compound	space group	system	theory	remark	result	expt.
orthorhombic Rb$_{2}$SrBr$_{4}$ (rubidium strontium bromide)	Pbam	-	r2SCAN	-	electronic permittivity by r2SCAN 2.56	-
Ag3SbSe4	I-42m	interstitial H	r²SCAN, against HSE06's band edges	-	formation energy of interstitial H⁺ at the valence-band top 0.74 eV	-
Sr3Ag2Ga9	Immm	(013) surface	r2SCAN	-	surface energy 0.8 J/m2	-
tetragonal Cu-Zn-Al compound Cu$_{15}$ZnAl$_{4}$	P4/mmm	-	r2SCAN	-	density 7.77 g/cm³; energy above competing phases 8 meV/atom; cohesive energy 3.88 eV/atom; states at Fermi level 0.28 per eV per atom	-
tetragonal MgHgZn$_{2}$Se$_{4}$ (magnesium mercury zinc selenide)	I$\bar{4}$2m	(103) facet	r²SCAN+rVV10	-	surface energy 0.6 J/m2	-
orthorhombic SrLaCuSe$_{3}$ (strontium lanthanum copper selenide)	Pnma	-	derived from a search for surface states (r²SCAN)	may differ on a face or cut of like energy	share of the crystal's semilocal gap that the face keeps 84 %	-
tetragonal Sc-Co-Zn compound Sc$_{4}$CoZn$_{3}$	P4/mmm	-	revTPSS	-	volume 17 Å³/atom	-
Ga15Sn8NbO32	P1	-	r2SCAN	-	shear modulus 27 GPa; Young's modulus 69 GPa	-
rhombohedral Y-Co-Al compound Y$_{2}$Co$_{3}$Al	R$\bar{3}$m	-	r2SCAN	-	volume 17 Å³/atom	-
MgAl2GeN4	Pmn21	(010) surface	G0W0 from r²SCAN, with the vacuum from r²SCAN	about 0.4 eV less on a face of like energy	electron affinity by G0W0 at the most stable face 1.61 eV; ionisation energy by G0W0 at the most stable face 7.09 eV	-
orthorhombic Mn$_{5}$Co$_{6}$Ge (manganese cobalt germanide)	Immm	(123) facet	r2SCAN	-	surface energy 2.3 J/m2	-
hexagonal TiZnO$_{3}$	-	ion: Cu, by: interstitial, directions: 1	r²SCAN+U (on a learned potential's structures, which DFT didn't relax again where its forces were small, with any size correction from that potential's own relaxations)	-	migration barrier for interstitial Cu along the easiest path 0.738 eV	-
tetragonal CaFeP (calcium iron phosphide)	P4/nmm	-	r2SCAN	the magnetic order is undecided	largest atomic moment 2.88 μB; magnetisation 0.65 T; size of the spin polarisation at Fermi level 38 %; lead of parallel spins over the best other order 0.0 meV per magnetic atom	-
tetragonal LiSrN (lithium strontium nitride)	P4$_{2}$/mmc	neutral vacant N site (VN)	r²SCAN with the RPA's correction	-	energy of a vacancy of N with the RPA's correction 1.89 eV	-
orthorhombic LiNb$_{2}$O$_{5}$ (lithium niobium oxide)	Cmcm	-	HSE06	-	largest atomic moment 0.16 μB; magnetisation 0.00 T	-
zinc-blende GaAs	-	-	G0W0 from r²SCAN	-	calculated band gap by G0W0 1.28 eV	band gap 1.43 eV (sphalerite, at Γ)
tetragonal Sr-Ag-Ga compound SrAg$_{6}$Ga$_{2}$	P4/mmm	-	r²SCAN+rVV10	-	calculated band gap 0.0 eV	-
tetragonal Pt$_{2}$Si (platinum silicide)	I4/mmm	(001) facet	r2SCAN	-	work function 5.1 eV	Pt2Si (I4/mmm): work function 5.6 eV
orthorhombic CuMg$_{2}$InS$_{4}$ (copper magnesium indium sulfide)	Pmn2$_{1}$	-	r2SCAN	-	density 3.36 g/cm³; energy above competing phases 26 meV/atom; cohesive energy 3.82 eV/atom	-
MoSi2-type AlAu$_{2}$(001) slab	-	-	r2SCAN	-	work function 4.9 eV	-
orthorhombic RbErZnSe$_{3}$ (rubidium erbium zinc selenide)	Cmcm	Mg-for-Er substitution (MgEr)	the study of a defect (r²SCAN+rVV10, against HSE06's band edges, with one trapped carrier's self-interaction removed)	-	defect's formation energy in mid-gap, under the growth that favours it -0.33 eV	-
tetragonal MgCd$_{2}$ZnTe$_{4}$ (magnesium cadmium zinc telluride)	I$\bar{4}$	-	r²SCAN+rVV10	-	formation energy -0.6 eV/atom	-
orthorhombic La-Rh-Al compound La$_{2}$Rh$_{3}$Al$_{5}$	Ibam	-	r2SCAN	-	volume 19 Å³/atom	-
trigonal HfNbTe$_{4}$ (hafnium niobium telluride)	P$\bar{3}$m1	(0001) facet	r2SCAN	-	adsorption energy of whole H2O in r2SCAN -0.10 eV	-